First-principles data

amorphous HfO₂ with 6.7 F/nm², ligand transfer F* + Al(CH3)3 → CH3* + AlF(CH3)2, which hands CH3 to a top Hf atom (originally bonded to 5 F and 1 O), periodic surface cell, 1.19 nm² in area
functional: HSE06-D3(BJ)//r2SCAN+rVV10
remark: not checked against measurements; one patch of a glass that a learned potential made; the surface is metastable, as it has a lower form
relative energy of the most stable bound configuration found, referenced to the separated reactants: -2.25 eV
ΔE_reaction, most strongly bound state found to noninteracting products: 2.40 eV

wurtzite aluminum nitride (space group P6₃mc), Cr_Al, total spin moment of 2 μB in the +1 charge state and 3 μB in the 0 charge state
functional: DD-r2SCAN
remark: such barriers missed their lab check, and real ones can be far lower
Marcus barrier height for electron trapping at the defect with charge +1: 2.31 eV
classical activation energy for hole capture at charge 0, from the CC diagram: 1.19 eV
activation barrier for capture of a hole at charge 0, Marcus model: 0.87 eV

adsorbed AlF(N(CH₃)₂)2 on the aluminum-terminated (101̄1) surface of Ni₂Al₃
functional: detailed balance with unit sticking on optB88-vdW//rev-vdW-DF2
remark: the same calculation in rev-vdW-DF2 missed its lab check on binding energies
log10 of the thermal desorption rate constant k_des in s⁻¹ at 200 °C: -15.9
log10 of the thermal desorption rate constant k_des in s⁻¹ at 300 °C: -9.7
log10 of the thermal desorption rate constant k_des in s⁻¹ at 400 °C: -5.3

tetragonal zirconium silicate (ZrSiO₄) (space group I4₁/amd), La_Zr–Hᵢ pair, most stable geometry for each charge state
functional: HSEsol
remark: the supercell may bias an open shell's anisotropy; not checked against measurements
change in formation energy per unit tensile biaxial strain in the (001) plane for charge state +2 with the Fermi level at the valence band maximum: -259 meV/%
rate of change of the formation energy with uniaxial-stress tensile strain along [100], q = +2, Fermi energy at the valence band edge, lowest value over orientations: -141 meV/%
strain coefficient of the formation energy (tension positive) for uniaxial loading along [100] with free lateral relaxation, most positive over orientations, charge +2, Fermi level at EV: -105 meV/%

Si4O5N2 on Si(001), Si atom (bonded to 1 H at 1.50 Å and 3 Si at 2.36 to 2.43 Å; bonded to the added H; 0.8 Å into the Si from the interface) at an O vacancy with added H (charge +1; 0.1 Å into the Si from the interface) in a stack
functional: PBEsol ΔSCF on HSE06 geometries
remark: atoms' shifts narrowly missed their lab check; one small model of the interface; the frozen core made Si's shifts 12% too large in test molecules
Si 2p core-level shift (CLS) referenced to the same atom in the defect-free cell: -0.32 eV
contribution of initial-state effects to the silicon 2p XPS shift compared with the same atom without the defect: -0.25 eV
ΔEB^final(Si 2p), screening term only, vs. the same atom without the defect: -0.07 eV

amorphous InGaO_x (In/Ga = 1/1), Ga atom (neighbours O at 1.85, 1.85, 1.93 and 1.96 Å; nearest metal In at 3.05 Å; 1.97 Å from the defect) at an O vacancy with one H 3.2 Å away (charge 0; as H on metal; the missing O was bonded to 1 In and 2 Ga; the metals nearest to the vacant site are In at 1.6 Å, Ga at 2.0 Å, Ga at 2.7 Å, Ga at 3.5 Å and In at 3.7 Å)
functional: DFT-r2SCAN
remark: a learned potential made the glass; this form is never the stable one in HSE06
local s spin magnetization inside the PAW sphere: 0.006 electrons
on-site p spin magnetisation within the PAW radius: 0.019 electrons
d component of the site-projected spin magnetisation (PAW sphere): 0.012 electrons

θ-Al2O3 (space group C2/m), Be migration by the vacancy mechanism, path: the lowest for long-range travel along one line, on Al's site, paired with a vacancy of Al, charge -4
functional: DFT-PBEsol
remark: the pair may not be bound; a rival form or path lies close; not checked against measurements
ΔP_min, lowest principal value of the transition-state elastic dipole tensor less the orientational average of the ground-state one (P > 0 for expansion): -3.7 eV
middle principal value of the elastic dipole difference between the transition state and the orientational average of the ground state, positive for expansion: -2.0 eV
highest principal value of the activation elastic dipole tensor (saddle point minus orientation-averaged ground state, positive for expansion): 22.3 eV

SiMe4 adsorbed on bare MgO(100), coverage 0.71 per nm², intact
functional: ωB97M-V//r2SCAN+rVV10
remark: not checked against measurements
adsorption energy (negative if bound): -0.44 eV